Simulation summary

| crystal | symmetry | system | theory | remark | result |
|---|---|---|---|---|---|
| MgSc2SiN4 | I-42m | - | DFT-PBEsol | - | average electron effective mass 0.88 m_0 |
| zirconium telluride Zr5Te4 | I4/m | biaxial ε∥ = -1.6%, (001) plane | OFR2 | - | calculated Eg 0.00 eV |
| As5P3 | P1 | 58% unlike-species pairs, P1 ordering | HSE06+D3(BJ) | doubtful: it includes the strain energy of another functional's geometry | energy relative to the P1 ordering with 75% unlike pairs -10.94 meV atom⁻¹ |
| CCl3F3Si | C2/m | P = 6 GPa | HSE06+D3 | without LO-TO splitting | ω_max(Γ) 1254 cm^-1 |
| Pb2SnTi3O9 | P4/mmm | at 4 GPa | DFT-r2SCAN | - | V/N 11.9 Å³/atom |
| C2H10BN | P2_1/c | - | PBEsol+D3(BJ) | doubtful | hole effective mass mh* harmonically averaged over directions 2.769 m_0 |
| Ti2TaV3C4 | P-3m1 | - | r2SCAN+rVV10 | - | calculated Eg 0.00 eV |
| BaSr2Lu2O6 | I4/mmm | - | r2SCAN+D3(BJ)-ATM | without LO-TO splitting | ω_max(Γ) 651 cm^-1 |
| Mg3SeTe2 | I-4m2 | - | DFT-PBEsol | doubtful | hole effective mass mh* harmonically averaged over directions 0.442 m_0 |
| Ni-Pd-Au-Sn compound Ni8PdAuSn2 | P-1 | P = 5 GPa | DFT-r2SCAN | - | near-Fermi-level density of states (DOS, window half-width ≈ 0.4 eV) 1.209 states/eV per atom |
| CdZnGeSe4 | I-4 | biaxial ε∥ = -1.5%, (001) plane | MACE-MPA-0 (machine-learned potential) | - | V/N 26.4 Å³/atom |
| strontium iridium hydride Sr2IrH5 | I4mm | - | DFT-PBEsol | - | lowest zone-centre optic mode frequency (negative when imaginary) 112.9 cm^-1 |
| Ni2Sn3 | P-3m1 | - | DFT-HSE06 | - | calculated Eg 0.00 eV |
| NbB2 | P63/mmc | on the lattice of WB2 | DFT-HSE06 | - | near-Fermi-level density of states (DOS, window half-width ≈ 0.4 eV) 0.098 states/eV per atom; elastic modulus C13 241.2 GPa; elastic modulus C33 826.8 GPa; elastic modulus C44 312.5 GPa |
| Ca-Au-Bi compound CaAuBi | P6_3mc | biaxial ε∥ = +1.5%, (0001) plane | DFT-r2SCAN | - | near-Fermi-level density of states (DOS, window half-width ≈ 0.2 eV) 0.093 states/eV per atom; strain energy 4.850 meV atom⁻¹; mean biaxial stress (tension positive) 1.938 GPa |
| Nb-Co-Al compound Nb2Co3Al | P4/mmm | biaxial ε∥ = +4.5%, (110) plane | DFT-PBEsol | - | V/N 13.3 Å³/atom |
| Ti-Co-Cu-Rh compound Ti2Co4CuRh | P4/mmm | P = 2.5 GPa | DFT-r2SCAN | doubtful | V/N 12.0 Å³/atom |
| Zr-Pt-Ni compound ZrPt2Ni | I4/mmm | - | DFT-PBEsol | - | V/N 15.1 Å³/atom |
| α-carbon monoxide | - | uniaxial [001] strain of -1.2% | rev-vdW-DF2 | - | median optical transition energy E_med 10.05 eV; strain energy 0.034 meV atom⁻¹; σ (uniaxial, tension positive) -0.024 GPa |
| copper molybdenum oxide Cu6MoO8 | Pm-3 | - | optB88-vdW | - | near-Fermi-level density of states (DOS, window half-width ≈ 0.4 eV) 0.729 states/eV per atom |
| Ta3W2Mo3 | Pmmm | - | MN15-L | - | calculated Eg 0.00 eV |
| titanium palladium nickel germanide TiPd2NiGe2 | P-4m2 | - | RPA@r2SCAN | - | formation energy -0.31 eV atom⁻¹ |
| PNO2F6 | C2/m | biaxial ε∥ = -1%, (001) plane | rev-vdW-DF2 | - | strain energy 0.850 meV atom⁻¹; mean biaxial stress (tension positive) -0.404 GPa |
| IrSeF | P3m1 | - | DFT (LDA) | doubtful: it relaxed to a cell whose proportions differ from the given one's by over 8% | elastic modulus C44 28.22 GPa; Poisson's ratio from the Hill-averaged bulk and shear moduli 0.301 |